SnW₃O₉ (space group P6/mmm, no. 191) by r²SCAN → width of the transparency window above the lowest plasmon 0.86 eV, width of the energy window where the principal components of Re ε differ in sign 1.23 eV, CIELAB chroma C*_ab 29, CIE L* 67, CIELAB a* -8, colour coordinate b* 28
Ba₄Bi₃HgO₁₂ (space group R3̄c, no. 167) by r²SCAN+rVV10 → width of the transparency window above the lowest plasmon 0.00 eV, width of the energy window where the principal components of Re ε differ in sign 0.00 eV, CIELAB chroma C*_ab 6, CIE L* 48, CIELAB a* -2, colour coordinate b* -6